Calculated properties

FeVO$_3$ (space group R3c)
functional: HSE
average altermagnetic spin splitting (HSE06): 0.047 eV

Sr2N2S (space group I41/amd)
functional: HSE
average altermagnetic spin splitting (HSE06): 0.065 eV